Ag2HfCl2Br4 (C2/m) was studied in PBEsol, where its hole conductivity effective mass (directional harmonic mean) equals 1.599 m₀.
Within PBEsol, IrAsS (Pca2₁) (remark: doubtful) is found to have a hole conductivity effective mass (directional harmonic mean) of 0.597 m₀.
Within EV93, SbGaF₆ (R-3) (remark: doubtful) is found to have a hole conductivity effective mass (directional harmonic mean) of 2.214 m₀.
Within r2SCAN+rVV10, titanium orthosilicate (P6₃mc) (remark: doubtful) is found to have a hole conductivity effective mass (directional harmonic mean) of 1.859 m₀.
Cd₂BeSeTe₂ (P3m1) was studied in r²SCAN, where its hole conductivity effective mass (directional harmonic mean) equals 0.287 m₀.
ordered GaP₀.₈Sb₀.₂ (Imm2) was studied in r²SCAN, where its hole conductivity effective mass (directional harmonic mean) equals 0.279 m₀.
Within PBEsol, Ba4PI5 (C2/m) (remark: doubtful) is found to have a hole conductivity effective mass (directional harmonic mean) of 2.809 m₀.
ordered Cd₀.₂Zn₀.₈S₀.₆Se₀.₄ (R3m) was studied in LDA, where its hole conductivity effective mass (directional harmonic mean) equals 0.312 m₀.
Ca6STeSe4 (C2/m) was studied in SOGGA11, where its hole conductivity effective mass (directional harmonic mean) equals 0.411 m₀.
Within AM05, CdAt2 (R-3m) (remark: doubtful) is found to have a hole conductivity effective mass (directional harmonic mean) of 0.761 m₀.
Within r2SCAN+SOC, CsB3S5 (P1) is found to have a hole conductivity effective mass (directional harmonic mean) of 2.117 m₀.
Within LAK, Cd2Sn2SSe3 (P3m1) is found to have a hole conductivity effective mass (directional harmonic mean) of 0.758 m₀.
Within PBEsol, Sr₃Ca₅N₄Se (Cm) (remark: doubtful: the gap is so narrow that the bands may be inverted) is found to have a hole conductivity effective mass (directional harmonic mean) of 0.532 m₀.
Within LAK, K2HfCl2I4 (C2/m) is found to have a hole conductivity effective mass (directional harmonic mean) of 0.988 m₀.
Within LDA, Y₄Te₃S₄ (C2/m) (remark: doubtful) is found to have a hole conductivity effective mass (directional harmonic mean) of 0.537 m₀.
Cd₂Mg₄S₅Se (R3m) was studied in LDA+U, where its hole conductivity effective mass (directional harmonic mean) equals 0.571 m₀.
Within AK13, ordered Mg₀.₁₂₅Cd₀.₂₅Zn₀.₆₂₅S (P3m1) is found to have a hole conductivity effective mass (directional harmonic mean) of 0.945 m₀.
Within HSE06, GdGa₃O₆ (C2/m) is found to have a hole conductivity effective mass (directional harmonic mean) of 0.920 m₀, a maximum phonon frequency at Γ (simulation cell) of 782.9 1/cm and a max. atomic spin moment m_s of 6.925 μB.
MgAl₂Se₄ (I-42m) was studied in r²SCAN (remark: doubtful), where its hole conductivity effective mass (directional harmonic mean) equals 1.053 m₀.
Within r²SCAN, NaBrCl₂ (P6₃/mmc) is found to have a hole conductivity effective mass (directional harmonic mean) of 2.099 m₀.
Within AM05, BaSr2CaO4 (P4/mmm) is found to have a hole conductivity effective mass (directional harmonic mean) of 0.833 m₀.
Within LDA, GaB₄As₃PSb (P1) is found to have a hole conductivity effective mass (directional harmonic mean) of 0.229 m₀.
BiAlO₂S (P4mm) was studied in LDA, where its hole conductivity effective mass (directional harmonic mean) equals 0.576 m₀, its arithmetic mean of the Voigt and Reuss shear moduli equals 56.54 GPa, its VRH-averaged elastic modulus E equals 146.5 GPa, its elastic stiffness coefficient c11 equals 222.1 GPa and its elastic stiffness coefficient c12 equals 129.9 GPa.
InAl₂AsPSb (C2) was studied in r²SCAN (remark: doubtful), where its hole conductivity effective mass (directional harmonic mean) equals 0.216 m₀.